formula & space group & system & method & remark & result \\
\hline
Si(111) fully capped with H on top Si sites, 5.2 nm⁻² of which have been exchanged for Cl & - & one impact of a neutral 50 eV Ar atom, incident along the normal, aimed at a point 0.1 Å from the highest Si atom, on a line that passes 0.10 Å from H 1.5 Å above the top and 0.10 Å from Si at the top, slab at 0 K & r2SCAN molecular dynamics & not checked against measurements; one trajectory, not a mean & number of unrestored bonds in the slab between the remaining atoms, after relaxing 4; newly formed bond count in the slab among the atoms that remain, after relaxation 9 \\
amorphous indium gallium zinc oxide with an atomic ratio of In:Ga:Zn = 1:4:1 & - & Zn atom (bonded to 4 O; 3.19 Å from the defect) at an O vacancy holding two H (charge +2; as one H on metal and a hydroxyl; the missing O was bonded to 1 In, 1 Ga and 1 Zn; nearest metals Ga at 2.1 Å, Zn at 2.2 Å, In at 2.7 Å, Ga at 2.8 Å and Zn at 3.1 Å) & HSE06 on r2SCAN geometries & such values missed their lab check; a learned potential made the glass & ⁶⁷Zn quadrupole coupling C_Q (eQV_zz/h) 9.1 MHz \\
W$_5$Si$_3$ & I4/mcm & W5Si3-type structure, in tension along [001], other stresses relaxed & r²SCAN & past the first instability in r2SCAN & elastic strain energy per atom under a tensile strain of 7.5% 68.0 meV atom⁻¹; elastic strain energy per atom under a tensile strain of 10% 112.3 meV atom⁻¹; elastic strain energy per atom under a tensile strain of 12.5% 162.9 meV atom⁻¹; elastic strain energy per atom under a tensile strain of 15% 216.9 meV atom⁻¹; elastic strain energy per atom under a tensile strain of 17.5% 273.1 meV atom⁻¹; elastic strain energy per atom under a tensile strain of 20% 331.1 meV atom⁻¹ \\
H$_3$PO$_4$ + Al(OH)$_2$(NH$_2$)(H$_2$O) → NH$_3$ + P(O)(OH)$_2$(OAl(OH)$_2$(H$_2$O)) in aqueous solution & - & undissociated molecules at 1 mol/L in pure water, no explicit solvent & LC-ωPBE-D3(BJ)/SMD//B3LYP-D4 & checked against only a few measurements & free energy of reaction ΔG$_r$ (T = 25 °C) -10.0 kJ/mol \\